DFT results

1. tetragonal Al3Nb (No. 139), random distribution of aluminum vacancies, D022 structure, 12.0 per 100 lattice sites, or 16% of the Al sites, atoms at rest, averaged over directions: PBEsol + Kubo-Greenwood (remark: not checked against measurements; may be somewhat high, as the method gives the perfect crystal a resistivity too; the host has few or slow carriers, so it may be off severalfold; the lattice partly rebuilt itself on relaxing; a cell changed shape, which a film might not allow; not fully relaxed) residual resistivity ρ_0 241 uOhm cm, concentration-normalised residual resistivity of the defects 20 μΩ cm per % of sites
2. orthorhombic Al2Ti (No. 65), random substitution of aluminum by titanium, 6.2 per 100 lattice sites, or 9% of the Al sites, atoms at rest, averaged over directions: r2SCAN + Kubo-Greenwood on PBEsol geometries (remark: not checked against measurements; run without spin, though such a defect may be magnetic) residual resistivity ρ_0 131 uOhm cm, concentration-normalised residual resistivity of the defects 21 μΩ cm per % of sites
3. orthorhombic TiSi2 (No. 63), random distribution of titanium vacancies, 6.1 per 100 lattice sites, or 18% of the Ti sites, atoms at rest, averaged over directions: PBEsol + Kubo-Greenwood (remark: not checked against measurements) residual resistivity ρ_0 164 uOhm cm, concentration-normalised residual resistivity of the defects 27 μΩ cm per % of sites
4. HfSi (Pnma), randomly placed Hf atoms on Si sites, 6.2 per 100 lattice sites, or 12% of the Si sites, atoms at rest, averaged over directions: r2SCAN + Kubo-Greenwood on PBEsol geometries (remark: not checked against measurements; spin-orbit coupling, which is left out, would probably raise it) residual resistivity ρ_0 172 uOhm cm, concentration-normalised residual resistivity of the defects 28 μΩ cm per % of sites
5. cubic Al2Y (No. 227), random substitution of yttrium by aluminum, 5.9 per 100 lattice sites, or 18% of the Y sites, atoms at rest, averaged over directions: r2SCAN + Kubo-Greenwood on PBEsol geometries (remark: not checked against measurements) residual resistivity ρ_0 88.7 uOhm cm, concentration-normalised residual resistivity of the defects 15 μΩ cm per % of sites
6. cubic Mo3Al (No. 223), random distribution of molybdenum vacancies, 6.2 per 100 lattice sites, or 8% of the Mo sites, atoms at rest, averaged over directions: r2SCAN + Kubo-Greenwood on PBEsol geometries (remark: not checked against measurements) residual resistivity ρ_0 156 uOhm cm, concentration-normalised residual resistivity of the defects 25 μΩ cm per % of sites
7. cubic Al2Sc (No. 227), atomic site-swapping disorder, long-range order parameter 0.76, where 1 is ordered and 0 random, atoms at rest, averaged over directions: LDA + Kubo-Greenwood on PBEsol geometries (remark: not checked against measurements) residual resistivity ρ_0 126 uOhm cm
8. W45B30N25 with an amorphous structure, melt-quenched, atoms at rest: PBEsol + Kubo-Greenwood (remark: the same calculation in r2SCAN missed its lab check on glasses; some light atoms bonded to each other; a learned potential made the glass) residual resistivity ρ_0 230 uOhm cm
9. MoSi2 (I4/mmm), randomly placed Mo atoms on Si sites, 5.8 per 100 lattice sites, or 9% of the Si sites, atoms at rest, averaged over directions: PBEsol + Kubo-Greenwood (remark: not checked against measurements; the true value may be far higher, owing to localization; the host has few or slow carriers, so it may be off severalfold; run without spin, though such a defect may be magnetic) residual resistivity ρ_0 394 uOhm cm, concentration-normalised residual resistivity of the defects 68 μΩ cm per % of sites
10. Re2Al with an amorphous structure, melt-quenched, atoms at rest: r2SCAN + Kubo-Greenwood on PBEsol geometries (remark: this method missed its lab check on glasses; not fully relaxed; a learned potential made the glass) residual resistivity ρ_0 168 uOhm cm
11. Co20Al80 with an amorphous structure, melt-quenched, atoms at rest: PBEsol + Kubo-Greenwood (remark: the same calculation in r2SCAN missed its lab check on glasses; a learned potential made the glass) residual resistivity ρ_0 129 uOhm cm
12. cubic TaN (No. 225), random distribution of tantalum vacancies, 12.0 per 100 lattice sites, or 24% of the Ta sites, atoms at rest, averaged over directions: LDA + Kubo-Greenwood on PBEsol geometries (remark: not checked against measurements; the true value may be far higher, owing to localization; the perfect host distorts too; part may come from the host's own distortion) residual resistivity ρ_0 276 uOhm cm, concentration-normalised residual resistivity of the defects 23 μΩ cm per % of sites